DFT results

At the DFT (r2SCAN) level, CaS2 [I4/mcm] shows a quadrupole coupling size (S) of 43.8 MHz and a highest NQR line (S) of 21.9 MHz.

According to DFT (r2SCAN), In3Ag2PdLa3 [P-62m, hexagonal] has a quadrupole coupling size (In) of 117 MHz and a highest NQR line (In) of 19.1 MHz.

According to r2SCAN+rVV10, UI2Cl [Cmcm, orthorhombic] has a quadrupole coupling size (Cl) of 9.87 MHz and a highest NQR line (Cl) of 4.99 MHz.

According to r2SCAN+rVV10, IrSr2Ba [Cmcm, orthorhombic] has a quadrupole coupling size (Sr) of 21.9 MHz and a highest NQR line (Sr) of 3.65 MHz.

According to DFT (r2SCAN), TiCo2Ga5 [I4/mmm] has a quadrupole coupling size (Co) of 6.10 MHz and a highest NQR line (Co) of 1.31 MHz.

At the r2SCAN+U level, NbZrFeCaO7 [C2/c, monoclinic] shows a quadrupole coupling size (Zr) of 28.1 MHz, a highest NQR line (Zr) of 8.40 MHz, a field gradient Vzz (Nb) of 5.46 ×10²¹ V/m², a field gradient's asymmetry (Nb) of 0.74, a quadrupole coupling size (Nb) of 42.3 MHz and a highest NQR line (Nb) of 6.72 MHz.

According to DFT (r2SCAN), Bi2GaZr3Hf3 [P-62m, hexagonal] has a quadrupole coupling size (Zr) of 4.09 MHz, a highest NQR line (Zr) of 1.20 MHz, a field gradient Vzz (Ga) of -7.49 ×10²¹ V/m², a field gradient's asymmetry (Ga) of 0.00, a quadrupole coupling size (Ga) of 31.0 MHz and a highest NQR line (Ga) of 15.5 MHz.

At the DFT (r2SCAN) level, Zr10GeBi6 [P-31m, trigonal] shows a quadrupole coupling size (Bi) of 189 MHz and a highest NQR line (Bi) of 28.9 MHz.

According to DFT (r2SCAN), Co2ZrHf [P4/mmm, tetragonal] has a quadrupole coupling size (Zr) of 2.16 MHz, a highest NQR line (Zr) of 0.647 MHz and a field gradient Vzz (Co) of 0.03 ×10²¹ V/m².

At the DFT (r2SCAN) level, NiCoSb6 [C2/m, monoclinic] shows a quadrupole coupling size (Ni) of 6.87 MHz and a highest NQR line (Ni) of 3.49 MHz.

At the DFT (r2SCAN) level, Al2MgCa4 [R-3m, rhombohedral] shows a quadrupole coupling size (Al) of 1.01 MHz and a highest NQR line (Al) of 0.304 MHz.

According to DFT (r2SCAN), Pt6LaGe3Si [P-6m2, hexagonal] has a quadrupole coupling size (Ge) of 28.8 MHz, a highest NQR line (Ge) of 4.56 MHz and a field gradient Vzz (Si) of 0.02 ×10²¹ V/m².

According to DFT (r2SCAN), NiMnSb2 [P-3m1, trigonal] has a quadrupole coupling size (Ni) of 4.87 MHz, a highest NQR line (Ni) of 2.44 MHz, a field gradient Vzz (Sb) of 8.93 ×10²¹ V/m², a field gradient's asymmetry (Sb) of 0.00, a quadrupole coupling size (Sb) of 117 MHz and a highest NQR line (Sb) of 35.2 MHz.

According to DFT (r2SCAN), VSrHO2 [P4/mmm, tetragonal] has a quadrupole coupling size (V) of 4.34 MHz, a highest NQR line (V) of 0.931 MHz, a field gradient Vzz (O) of 2.70 ×10²¹ V/m², a field gradient's asymmetry (O) of 0.15, a quadrupole coupling size (O) of 1.67 MHz and a highest NQR line (O) of 0.500 MHz.

At the r2SCAN+rVV10 level, Cu2RbI3 [Pnma, orthorhombic] shows a quadrupole coupling size (Cu) of 8.82 MHz and a highest NQR line (Cu) of 4.80 MHz.

According to DFT (r2SCAN), Ru3NbTa2 [Pmma, orthorhombic] has a quadrupole coupling size (Nb) of 16.5 MHz and a highest NQR line (Nb) of 2.69 MHz.